wurtzite-phase Al$_{0.67}$Sc$_{0.33}$N(0001) layer between two molybdenum (110) contacts held at the same potential, 8 cation planes thick, ordered alloy with zigzag chains of the rarer cation, bcc Mo strained to fit the film, abrupt single-domain model, with Al in place of the metal of the electrode's first plane at its top interface, polarized away from the top interface, planes counted from the interface that the polarization points away from | r²SCAN+rVV10 (remark: not checked against measurements; an electrode reconstructed) | average cation charge from Bader analysis in cation layer 1 2.20 e | average cation charge from Bader analysis in cation layer 2 2.22 e | average cation charge from Bader analysis in cation layer 3 2.22 e | average cation charge from Bader analysis in cation layer 4 2.22 e | average cation charge from Bader analysis in cation layer 5 2.22 e | average cation charge from Bader analysis in cation layer 6 2.22 e
short-circuited ZrN(111)/ZnO(0001)/ZrN(111) capacitor with a wurtzite film and Zr-terminated electrodes, 8 cation planes thick, rock-salt ZrN strained to fit the film, single domain, planes counted from the interface that the polarization points away from | r²SCAN+rVV10 (remark: not checked against measurements; an interface reacted) | average cation charge from Bader analysis in cation layer 1 0.34 e | average cation charge from Bader analysis in cation layer 2 1.26 e | average cation charge from Bader analysis in cation layer 3 1.27 e | average cation charge from Bader analysis in cation layer 4 1.27 e | average cation charge from Bader analysis in cation layer 5 1.27 e | average cation charge from Bader analysis in cation layer 6 1.27 e
W/o-ZrO$_2$/W stack in short circuit ((001)-oriented Pca2_1 film, (110)-oriented metal), 8 cation planes thick, bcc W strained to fit the film, abrupt single-domain model, polarization counted from cubic fluorite, with 1/2 O added for each outermost cation at its top interface, polarized away from the top interface, planes counted from the interface that the polarization points away from | r²SCAN+rVV10 (remark: not checked against measurements) | average cation charge from Bader analysis in cation layer 1 2.58 e | average cation charge from Bader analysis in cation layer 2 2.68 e | average cation charge from Bader analysis in cation layer 3 2.68 e | average cation charge from Bader analysis in cation layer 4 2.68 e | average cation charge from Bader analysis in cation layer 5 2.68 e | average cation charge from Bader analysis in cation layer 6 2.68 e
monoclinic P21/c HfO$_2$ (001) sandwiched between O-terminated IrO$_2$(100) electrodes under short-circuit conditions, 8 cation planes thick, clamped to the polar phase's lattice, twofold axis a along the polar phase's long axis, rutile IrO2 strained to fit the film, abrupt single-domain model, planes counted from an interface, mean of both sides | r²SCAN+rVV10 (remark: not checked against measurements; the electrode is strained by up to 5.1%; an electrode reconstructed) | average cation charge from Bader analysis in cation layer 1 2.62 e | average cation charge from Bader analysis in cation layer 2 2.64 e | average cation charge from Bader analysis in cation layer 3 2.64 e | average cation charge from Bader analysis in cation layer 4 2.64 e
short-circuited RhAl/PbZr$_{0.5}$Ti$_{0.5}$O$_3$/RhAl (001) heterostructure with Rh-terminated RhAl and with PbZr$_{0.5}$Ti$_{0.5}$O$_3$ in the tetragonal P4mm phase, 17 cation planes thick, ending in PbO, ordered alloy, CsCl-type RhAl strained to fit the film, abrupt single-domain model, planes counted from the interface that the polarization points away from | r²SCAN+rVV10 (remark: not checked against measurements; the electrode is strained by up to 5.2%) | average cation charge from Bader analysis in cation layer 1 1.35 e | average cation charge from Bader analysis in cation layer 2 2.45 e | average cation charge from Bader analysis in cation layer 3 1.40 e | average cation charge from Bader analysis in cation layer 4 2.46 e | average cation charge from Bader analysis in cation layer 5 1.40 e | average cation charge from Bader analysis in cation layer 6 2.46 e
wurtzite-phase Al$_{0.67}$Sc$_{0.33}$N(0001) layer between two aluminum (111) contacts held at the same potential, 8 cation planes thick, ordered alloy with zigzag chains of the rarer cation, fcc Al strained to fit the film, abrupt single-domain model, polarized from bottom to top, with one N vacancy in the layer of cation plane 6 from the bottom, one per 55 Å², neutral cell, planes counted from the interface that the polarization points away from | r²SCAN+rVV10 (remark: not checked against measurements; an electrode reconstructed) | average cation charge from Bader analysis in cation layer 1 2.22 e | average cation charge from Bader analysis in cation layer 2 2.23 e | average cation charge from Bader analysis in cation layer 3 2.23 e | average cation charge from Bader analysis in cation layer 4 2.23 e | average cation charge from Bader analysis in cation layer 5 2.12 e | average cation charge from Bader analysis in cation layer 6 2.07 e
tetragonal (P4mm) PbZr$_{0.5}$Ti$_{0.5}$O$_3$(001) sandwiched between LaO-terminated LaNiO$_3$(001) electrodes under short-circuit conditions, 17 cation planes thick, ending in (Zr,Ti)O2, ordered alloy, cubic perovskite LaNiO3 strained to fit the film, abrupt single-domain model, planes counted from the interface that the polarization points away from | r²SCAN+rVV10 (remark: not checked against measurements; the electrode is strained by up to 5.1%) | average cation charge from Bader analysis in cation layer 1 2.47 e | average cation charge from Bader analysis in cation layer 2 1.40 e | average cation charge from Bader analysis in cation layer 3 2.47 e | average cation charge from Bader analysis in cation layer 4 1.40 e | average cation charge from Bader analysis in cation layer 5 2.47 e | average cation charge from Bader analysis in cation layer 6 1.41 e
a shorted capacitor of polar (Pca21) ZrO2 (001) between Al(110) electrodes, 8 cation planes thick, fcc Al strained to fit the film, abrupt single-domain model, polarization counted from cubic fluorite, polarized from bottom to top, with one O moved from the film's outermost layer into the electrode at the top interface, one per 80 Å², neutral cell, planes counted from the interface that the polarization points away from | r²SCAN+rVV10 (remark: not checked against measurements; the electrode is strained by up to 6.5%; an electrode reconstructed) | average cation charge from Bader analysis in cation layer 1 2.50 e | average cation charge from Bader analysis in cation layer 2 2.68 e | average cation charge from Bader analysis in cation layer 3 2.68 e | average cation charge from Bader analysis in cation layer 4 2.68 e | average cation charge from Bader analysis in cation layer 5 2.68 e | average cation charge from Bader analysis in cation layer 6 2.68 e
MFM capacitor at 0 V (ferroelectric: Pca21 Hf$_{0.5}$Zr$_{0.5}$O$_2$ (111), both electrodes: Pt (111)), 6 cation planes thick, ordered alloy, fcc Pt strained to fit the film, abrupt single-domain model, polarization counted from cubic fluorite, polarized from bottom to top, with one O vacancy just under cation plane 6 from the bottom (by its place in the cubic fluorite), on a site that is threefold in the bulk, one per 45 Å², neutral cell, planes counted from the interface that the polarization points away from | r²SCAN+rVV10 (remark: not checked against measurements; an electrode reconstructed; the vacancy moved to another sort of site, and these values are for that one) | average cation charge from Bader analysis in cation layer 1 2.62 e | average cation charge from Bader analysis in cation layer 2 2.67 e | average cation charge from Bader analysis in cation layer 3 2.67 e | average cation charge from Bader analysis in cation layer 4 2.67 e | average cation charge from Bader analysis in cation layer 5 2.67 e | average cation charge from Bader analysis in cation layer 6 2.53 e
a shorted capacitor of wurtzite Ga0.67Sc0.33N (0001) between Si-ended CoSi2(111) electrodes, 8 cation planes thick, ordered alloy with zigzag chains of the rarer cation, fluorite-type CoSi2 strained to fit the film, abrupt single-domain model, planes counted from the interface that the polarization points away from | r²SCAN+rVV10 (remark: not checked against measurements) | average cation charge from Bader analysis in cation layer 1 1.67 e | average cation charge from Bader analysis in cation layer 2 1.69 e | average cation charge from Bader analysis in cation layer 3 1.69 e | average cation charge from Bader analysis in cation layer 4 1.70 e | average cation charge from Bader analysis in cation layer 5 1.70 e | average cation charge from Bader analysis in cation layer 6 1.69 e
short-circuited TiN(111)/ZrO$_2$(001)/TiN(111) capacitor with a polar Pca2_1 film and Ti-terminated electrodes, 8 cation planes thick, rock-salt TiN strained to fit the film, abrupt single-domain model, polarization counted from cubic fluorite, with 1/2 H added for each outermost cation at its top interface, polarized toward the top interface, planes counted from the interface that the polarization points away from | r²SCAN+rVV10 (remark: not checked against measurements) | average cation charge from Bader analysis in cation layer 1 2.22 e | average cation charge from Bader analysis in cation layer 2 2.67 e | average cation charge from Bader analysis in cation layer 3 2.68 e | average cation charge from Bader analysis in cation layer 4 2.68 e | average cation charge from Bader analysis in cation layer 5 2.68 e | average cation charge from Bader analysis in cation layer 6 2.65 e
short-circuited TaN(111)/Hf$_{0.5}$Zr$_{0.5}$O$_2$(001)/TaN(111) capacitor with a polar Pca2_1 film and Ta-terminated electrodes, 8 cation planes thick, ordered alloy, rock-salt TaN strained to fit the film, abrupt single-domain model, polarization counted from cubic fluorite, with 1/2 N added for each outermost cation at its top interface, polarized away from the top interface, planes counted from the interface that the polarization points away from | r²SCAN+rVV10 (remark: not checked against measurements; an electrode reconstructed) | average cation charge from Bader analysis in cation layer 1 2.53 e | average cation charge from Bader analysis in cation layer 2 2.67 e | average cation charge from Bader analysis in cation layer 3 2.67 e | average cation charge from Bader analysis in cation layer 4 2.67 e | average cation charge from Bader analysis in cation layer 5 2.67 e | average cation charge from Bader analysis in cation layer 6 2.67 e
Ti/o-Hf$_{0.5}$Zr$_{0.5}$O$_2$/Ti stack in short circuit ((001)-oriented Pca2_1 film, (0001)-oriented metal), 8 cation planes thick, ordered alloy, hcp Ti strained to fit the film, abrupt single-domain model, polarization counted from cubic fluorite, polarized from bottom to top, with one O moved from the film's outermost layer into the electrode at the top interface, one per 79 Å², neutral cell, planes counted from the interface that the polarization points away from | r²SCAN+rVV10 (remark: not checked against measurements; the film became distorted at an interface) | average cation charge from Bader analysis in cation layer 1 2.18 e | average cation charge from Bader analysis in cation layer 2 2.67 e | average cation charge from Bader analysis in cation layer 3 2.67 e | average cation charge from Bader analysis in cation layer 4 2.67 e | average cation charge from Bader analysis in cation layer 5 2.67 e | average cation charge from Bader analysis in cation layer 6 2.63 e